First-principles data

Formula; System; Method; Remark; Result
vacuum-separated ZrO₂ (1̄11) slab containing 6 cation layers and constructed from the monoclinic structure (space group P21/c); bare slab, 2 Y_Zr + 1 V_O per 44 Å² cell, Y in the middle layers; PBEsol on r2SCAN+rVV10 geometries; not checked against measurements; "E_sol vs. Y₂O₃ (bixbyite, consumed) and ZrO₂ (monoclinic, released) 0.661 eV per Y; absolute change on doping in the vacuum-level difference between the two faces 0.36 eV"
free-standing (101) slab of tetragonal (P42/nmc) HfO₂ with 6 cation layers; indexed on a 3.6 × 3.6 × 5.2 Å cell, bare, doped with 1 Y for Hf and 1 interstitial H per 45 Å² cell, dopants in the second cation layer; one-shot HSE06 on r2SCAN+rVV10 orbitals and geometries; "not checked against measurements; the doped film is only metastable"; solution energy (taking up bixbyite Y2O3 and H2O and giving off monoclinic HfO2) -0.270 eV per Y
free-standing (001) slab of polar orthorhombic (Pca21) Hf₀.₅Zr₀.₅O₂ with 6 cation layers; polar axis c, Hf and Zr in alternate planes, 1×2 cell, with 2 × (OH⁻ added on the positive face and H⁺ added on the negative face), doped with 2 Y for Hf and 1 O vacancy per 53 Å² cell, dopants in the middle layers; PBEsol on r2SCAN+rVV10 geometries; "not checked against measurements; the doped film is only metastable; includes a lasting rearrangement of the host"; E_sol vs. Y₂O₃ (bixbyite, consumed) and HfO₂ (monoclinic, released) -0.055 eV per Y